Calculated properties

Task: estimate the GGA-PBEsol result for the band of the skeletal bend at CH bonded to two C and Hf (the lower in wavenumber of 2 such; 2 modes per cell) at the reacting site before the step O-Hf(C5H5)(NMe2)(OH)* + H2O → O-Hf(C5H5)(OH)2* + HNMe2 (earlier: HfCp(NMe2)3 binds at O-H and loses NMe2 as HNMe2, then H2O replaces the grafted group's NMe2 with OH, releasing HNMe2) on (101)-oriented alpha-cristobalite SiO₂ with 4.9 Q3 Si-OH surface sites per nm² (1.6 nm² supercell) (remark: not checked against measurements; rough, from few k-points).
Answer: total in-plane IR intensity per cell (both components added) 2.6 km/mol

Q: What does r²SCAN ΔSCF on r²SCAN+rVV10 geometries give for a Cl atom (bonded to Si, and to Ir of the surface) of intact adsorbed SiH3Cl on Ir(111) with a quarter monolayer of O adsorbed at fcc hollows in a (2×2) pattern (coverage = 0.98/nm2) (remark: not checked against measurements; at best metastable, as a reacted form is lower)?
A: The Cl 2p3/2 BE shift (after adding the work function of the surface without adsorbates, reference: Cl attached to Si in SiH₃Cl vapor) is -0.93 eV, the Cl 2p3/2 BE shift, initial-state part (adsorbate-free surface WF added, reference: Cl bonded to Si in gas-phase SiH₃Cl) is 1.87 eV and the Cl 2p3/2 BE shift due to final-state effects, referenced to Cl bound to Si in SiH₃Cl vapor (WF of the adsorbate-free surface added to the BE) is -2.80 eV.

Task: estimate the optB86b-vdW on r²SCAN geometries result for Ru diffusion by exchange with a vacancy in tetragonal TiAl₃ (I4/mmm) (starting from Ru_Al + V_Al, lowest-energy pair with Ru moved to the Ti site) (remark: the same calculation in r2SCAN missed its lab check; an upper bound).
Answer: activation energy of diffusion at a fixed vacancy concentration 0.65 eV

Q: What does r²SCAN give for interstitial Cu next to substitutional Mg on the Hf site in monoclinic HfO₂ (defect charge of +1)?
A: The Bader charge on a single O atom at 1.5 Å from the defect centre is -1.19 e, the Bader charge on a single O atom at 1.6 Å from the defect centre is -1.16 e, the Bader charge on a single O atom at 2.0 Å from the defect centre is -1.38 e, the Bader charge on a single O atom at 2.6 Å from the defect centre is -1.34 e, the Bader charge on a single O atom at 2.7 Å from the defect centre is -1.32 e and the average Bader charge of 2 O atoms 2.8 Å from the defect center is -1.19 e.

Q: What does B2GP-PLYP-D3(BJ)//ωB97X-D3(BJ) give for the gas-phase dissociation BMe2(tBu) → BMe2 + tBu (remark: not checked against measurements)?
A: The bond strength (BDE, 0 K) is 3.89 eV.

Q: What does HSE give for substitutional Mg on the Zr site next to substitutional Cl on the O site in monoclinic ZrO₂ (charge 0, spin 1/2, on the O site with 3 Zr at a mean 2.09 Å, about C1 symmetry, nucleus: Zr with 6 O at 2.05 to 2.25 Å and 1 Cl at 2.67 Å, 5.1 Å from the atom with the most spin) (remark: this charge is never the stable one; the isotropic part is numerically unsure by about 3 MHz; the isotropic part lacks core polarization)?
A: The smallest-magnitude principal value of the ⁹¹Zr hyperfine tensor is -1.06 MHz, the ⁹¹Zr principal hyperfine coupling constant of intermediate magnitude is -1.19 MHz and the ⁹¹Zr principal hyperfine coupling constant of largest magnitude is -6.36 MHz.

Q: What does rev-vdW-DF2 give for the reaction Co(iPr-amd)2(g) + 2 SiH3N(CH3)2(g) → CoSi2(s) + 4 CH2CNCCH(g) + 2 CH3NCH2(g) + 15 H2(g) (iPr-amd: N,N'-diisopropylacetamidinate) (remark: this method missed its lab check, putting depositions too far uphill)?
A: The electronic energy change of the reaction, ΔE is 23.40 eV, the Δ_rG at 200 °C, p_i = 1 bar for every gas is 7.87 eV, the Δ_rG at 300 °C, p_i = 1 bar for every gas is 5.33 eV and the Δ_rG at 400 °C, p_i = 1 bar for every gas is 2.75 eV.

Q: What does rev-vdW-DF2 give for the band of the bend of GeH bonded to Ge and two Si (2 modes per cell) at the reacting site before the step Br* + H* → HBr(g) (at the two atoms of one dimer (Ge-Br and Ge-H)) on Si(001)-2×1 with all other surface sites capped by H (2.4 nm² supercell) (remark: not checked against measurements)?
A: The IR band intensity per simulation cell (electric field along the surface normal) is 0.1 km/mol.

Task: estimate the r²SCAN+rVV10 on rescaled r²SCAN geometries result for diffusion of interstitial N in trigonal Ta₂C (P3̄m1) (remark: not checked against measurements).
Answer: classical (001) in-plane migration barrier (no ZPE) 2.60 eV and ZPE-corrected (001) in-plane migration barrier (ZPE from r2SCAN) 2.59 eV

Q: What does a mean-field microkinetic model on rev-vdW-DF2 (worse than guessing on published processes) give for thermal ALD of NiAl on Al/Ni-terminated NiAl(110) from Ni(dmap)2, then AlH(CH3)2 (doses: 10 Pa for 2 s then 100 Pa for 10 s, with 5 s purges, dmap: 1-dimethylamino-2-propoxide) (remark: this model missed its lab check; growth from the precursor alone may be false; the model has no sink for the precursor's carbon, so any that stays limits growth; saturation is unsure, as dense layers rebuild the surface; the cycles deposit an excess of the co-reactant's metal, with solid C favoured; the co-reactant alone keeps depositing its own metal)?
A: The net Al gain per ALD cycle at a substrate temperature of 400 °C is 1300 atoms/nm² and the net Ni gain per ALD cycle at a substrate temperature of 400 °C is 0.00 atoms/nm².

Task: estimate the DD-PBE0 on HSE06 geometries result for an Al vacancy next to substitutional Ga on the Al site in alpha-Al₂O₃ (charge -1, spin 1, about C1 symmetry, nucleus: Al with 6 O at 1.83 to 1.96 Å, 8.25 Å from the atom with the most spin).
Answer: ²⁷Al C_Q -1.98 MHz and ∫(ρ↑ − ρ↓) dV over the atom's Voronoi cell -0.007 electrons

Task: estimate the r²SCAN+rVV10 result for the reaction Si-N + CH3OH → Si-OCH3 + H-N of one molecule with one Si-N bond in Si₂₈B₂₄N₅₄C₈H₁₀ model of amorphous SiBCN with 8 at.% hydrogen (at the saddle point of the reaction at a single typical 1.75 Å bond, target Si 4-fold coordinated by N, leaving N 3-fold by Si at 99° and 125° to the bond) (remark: the glass is a bond-switching model; other bonds change too; the attacked bond doesn't fully break).
Answer: Bader atomic charge Q of the attacked silicon centre 3.09 e, AIM charge on the departing nitrogen atom -2.09 e, Bader charge q of the O from the incoming molecule -1.32 e and partial charge (Bader) on the transferred H 0.43 e

Task: estimate the r²SCAN result for a Mg vacancy next to substitutional Ti on the Mg site in B1 MgO (global-minimum configuration found for each charge state) (remark: not checked against measurements).
Answer: defect relaxation volume in charge state -2 at E_F = E_VBM 7.6 Å3 and V_rel (q = -2, E_F = CBM) -12.0 Å3

Task: estimate the harmonic transition-state theory on rev-vdW-DF2 result for the reaction Sc(N(CH3)2)3* → Sc(CH3NCH2)(N(CH3)2)2* + H* on Al/Sc-terminated Al3Sc(111) precovered with 10.3 Sc per nm² (2.03 nm² surface supercell) (remark: this method missed its lab check on clean surfaces' barriers; the program warned about an electronic state; may be too fast, as any rise to the separated fragments isn't counted).
Answer: log10 of the forward rate constant in s⁻¹ at 200 °C 9.8, log10 of the forward rate constant in s⁻¹ at 300 °C 10.3, log10 of the forward rate constant in s⁻¹ at 400 °C 10.6 and reactive sticking coefficient at 300 °C (log10) 0.0

Q: What does r²SCAN give for a-SnO₂ with interstitial H (charge -1, hydroxyl O bonded to Sn at 2.00 and 2.06 Å, next O at 1.42 Å from H) (remark: a learned potential made the glass; this method's wavenumbers just missed their lab check)?
A: The O-H stretching mode frequency (harmonic) is 2382 cm^-1, the O-H bond length is 1.034 Å and the net Bader charge of H is 0.65 e.

Q: What does LAK with a full core hole on r²SCAN geometries give for an O atom (neighbours Zn at 1.93 Å (which has 4 O), Zn at 1.96 Å (4 O), In at 2.17 Å (6 O), In at 2.35 Å (6 O)) in a-In-Zn-O (cation ratio In:Zn = 1:2) (melt-quench model no. 3, without defects, 1 eV smearing, energy calibration from the experimental ZnO peak position) (remark: not checked against measurements; a learned potential made the glass)?
A: The O K-edge σ_abs at peak 1 of 4 is 0.86 Mb, the maximum cross-section σ_max of O K-edge absorption peak 2 of 4 is 0.88 Mb, the O K-edge XAS peak height (absolute cross section, 3rd of 4 peaks) is 0.71 Mb and the cross section at the 4th of 4 maxima in the O K-edge XANES is 0.43 Mb.

Q: What does LAK on r²SCAN geometries give for an In atom (bonded to 6 O; 2.76 Å from the defect) at interstitial H (charge -1; as H on metal; nearest metals In at 1.8 Å, Zn at 2.0 Å, Ga at 2.7 Å, In at 2.8 Å and Zn at 2.9 Å) in amorphous In-Ga-Zn-O (In:Ga:Zn = 3:1:2) (remark: such values missed their lab check, which had only other elements; a learned potential made the glass; usually not the lowest form at this charge; includes a lasting rearrangement of the glass)?
A: The ¹¹⁵In NQCC (C_Q) is 273 MHz.

Task: estimate the GGA-PBEsol result for an isolated Mg atom adsorbed on the bare (101) facet of anatase TiO₂ (remark: the same calculation in r2SCAN+rVV10 missed its lab check on barriers; the adatom is metastable, as it's lower once it enters or rearranges the surface; it may sink or react before it hops; it lies within the top layers, so is no ordinary adatom).
Answer: surface migration energy by the hopping mechanism, easiest direction 1.864 eV and E_a for hopping along the second-fastest diffusion direction 2.624 eV

Q: What does harmonic transition-state theory on r²SCAN+rVV10//rev-vdW-DF2 give for breakdown of Al(CH₃)₂F already adsorbed on Al/Co-terminated CoAl(110) into Al(CH₃)F* and CH₃* (remark: the same calculation in rev-vdW-DF2 missed its lab check on barriers; the slab's lower magnetic state isn't used)?
A: The log10 of the forward rate constant in s⁻¹ at 200 °C is 10.8, the log10 of the forward rate constant in s⁻¹ at 300 °C is 11.1, the log10 of the forward rate constant in s⁻¹ at 400 °C is 11.2, the log10 of the site-normalized backward rate constant in s⁻¹ at unit coverages, 300 °C is 2.3 and the reactive sticking coefficient at 300 °C (log10) is 0.0.

Q: What does PBEsol on HSE06 geometries give for substitutional vanadium on the Si site next to substitutional Be on the Si site in 4H-SiC (P6₃mc) (4H polytype, charge 0, spin 1/2, on the hexagonal site of Si and the quasi-cubic site of Si, about C1 symmetry, nucleus: Be with 3 C at 1.81 to 1.89 Å, part of the defect, 2.26 Å from the atom with the most spin)?
A: The isotropic hyperfine coupling constant for ⁹Be is 1.04 MHz, the axial hyperfine constant (A∥ − a_iso)/2 of the ⁹Be nucleus is -1.20 MHz, the ⁹Be nuclear quadrupolar coupling constant C_Q is 1.29 MHz and the ∫(ρ↑ − ρ↓) dV over the atom's Voronoi cell is 0.055 electrons.

Task: estimate the r²SCAN ΔSCF on r²SCAN+rVV10 geometries result for a Zr atom (in a molecule with no bond to the surface; bonded to 3 N and 5 C) of intact adsorbed ZrCp(NMe2)3 on Si₃N₄(0001) (β phase, NH₂: 6.0 nm⁻², NH: 6.0 nm⁻²) (coverage = 0.67/nm2) (remark: not checked against measurements; less sure for a transition metal in a compound).
Answer: ΔE_B Zr 3d5/2 relative to ZrCp(NMe2)3 in the gas phase, Zr with 3 N and 5 C neighbours -0.56 eV, initial-state part of the Zr 3d5/2 shift (relative to Zr bonded to 3 N and 5 C in gaseous ZrCp(NMe2)3) 0.19 eV and final-state (screening) part of the Zr 3d5/2 shift (relative to Zr bonded to 3 N and 5 C in gaseous ZrCp(NMe2)3) -0.75 eV

Q: What does r²SCAN give for a freestanding nanowire (growth direction [100], diameter 1.17 nm) of cubic OsAl (Pm3̄m) (wire stoichiometry Al₁₂Os₁₂, 24 atoms in the 1D unit cell) (remark: magnetic here, unlike the bulk, perhaps spuriously; functionals differ widely on its moments)?
A: The electronic density of states at the Fermi energy, N(E_F) is 0.676 states/(eV atom).

Q: What does HSE06//r²SCAN+rVV10 give for the reaction F(g) → F(surface) on clean GaAs(110) surface after uptake of 5.9 F atoms/nm² (surface unit cell of 1.35 nm²) (remark: r2SCAN+rVV10 missed its lab check on metals; a rebuilt layer, which a real surface needn't reach)?
A: The average ΔE of reaction over the coverage range from zero to the present coverage is -4.23 eV.

Task: estimate the GGA-PBEsol result for cubic KTaO₃ (Pm3̄m) (cubic perovskite, uniaxial tension along [110], lateral stresses relaxed) (remark: past the first instability in r2SCAN).
Answer: true tensile stress σ at ε = 30% 56.9 GPa, true tensile stress σ at ε = 32.5% 58.2 GPa, true tensile stress σ at ε = 35% 58.9 GPa, true tensile stress σ at ε = 37.5% 59.0 GPa, true tensile stress σ at ε = 40% 58.7 GPa and true tensile stress σ at ε = 42.5% 58.4 GPa